r2SCAN meta-GGA predicts that the (100) surface of Ta3Si2 (space group P4/mbm) (ending in Ta over Si) has a work function φ of 3.52 eV. r2SCAN meta-GGA gives the (100) surface of Ti4AlBi2 (space group I4/mcm) (ending in Ti over Bi) a work function φ of 4.16 eV. r2SCAN meta-GGA predicts that the (0001) surface of 2H-AgNiO2 (space group P63/mmc) (ending in Ag over O) has a work function φ of 5.01 eV. r2SCAN meta-GGA gives Zr3InN(001) (space group Cmcm) (ZrIn termination above Zr) a work function φ of 3.97 eV. r2SCAN meta-GGA gives WFe4Pt(100) (space group F-43m) (half a layer of Fe termination above Pt) a work function φ of 4.08 eV. r2SCAN+rVV10 gives the (010) surface of In2Te (space group Cmcm) (ending in Te over In) a work function φ of 4.48 eV. r2SCAN meta-GGA predicts that La4Pd3Ga(001) (space group Pmm2) (La termination above Ga) has a work function φ of 2.70 eV. r2SCAN meta-GGA gives Pd5Ge(023) (space group C2/m) (PdGe termination above 8 Pd) a work function φ of 4.99 eV. r2SCAN meta-GGA predicts that shandite Rh3Sn2S2(0001) (space group R-3m) (S termination above Rh3Sn) has a work function φ of 5.54 eV. r2SCAN meta-GGA predicts that the (0001) surface of Zr5Al4 (space group P63/mcm) (ending in half a plane of Zr2Al over Zr3Al3) has a work function φ of 3.54 eV. r2SCAN meta-GGA gives CuVO3(211) (space group Im-3) (O termination above O and O) a work function φ of 5.82 eV. r2SCAN meta-GGA gives CaCu5-type SrCu5(10-11) (space group P6/mmm) (half a layer of Cu termination above Cu and Cu) a work function φ of 4.09 eV. r2SCAN meta-GGA predicts that the (11-20) surface of Sc4RuCu2Ga (space group R-3m) (ending in Sc4RuCu2Ga over Sc4RuCu2Ga) has a work function φ of 3.70 eV. r2SCAN meta-GGA predicts that Mn(211) (space group I-43m) (2 Mn (out of 6 Mn) termination above Mn) has a work function φ of 3.85 eV. Experimentally, Mn (I-43m) has a work function of 4.1 eV (photoelectric). r2SCAN meta-GGA gives Ba4Bi3O10(103) (space group I4/mmm) (BiO termination above O and O) a work function φ of 4.16 eV. r2SCAN meta-GGA predicts that the (11-2) surface of La11V4O26 (space group P-1) (ending in O (out of 6 O) over 5 O (out of 6 O) and 2 O) has a work function φ of 3.50 eV. r2SCAN meta-GGA gives Mg5In2(010) (space group Ibam) (half a layer of Mg termination above Mg and In) a work function φ of 3.70 eV. r2SCAN meta-GGA predicts that the (11-21) surface of Y3Ni2In3 (space group P-62m) (ending in half a plane of In over 2 Ni) has a work function φ of 3.56 eV. r2SCAN+rVV10 predicts that Sr5In2P6(010) (space group Pbam) (half a layer of Sr termination above Sr and P) has a work function φ of 2.70 eV. r2SCAN meta-GGA gives Pd2As(001) (space group Cmc2_1) (Pd termination above Pd and Pd) a work function φ of 4.50 eV. r2SCAN meta-GGA predicts that HfTi2Ni4Sb4(101) (space group I-42m) (Ni termination above TiSb) has a work function φ of 4.17 eV. r2SCAN meta-GGA gives SrCa2LaAu4(10-11) (space group R-3m) (Au termination above Ca, Au and La) a work function φ of 3.35 eV. r2SCAN meta-GGA gives CuAs2(001) (space group P2_1/c) (CuAs termination above As) a work function φ of 4.67 eV. r2SCAN meta-GGA gives Rh3In2S2 shandite(0001) (In termination above S) a work function φ of 4.37 eV.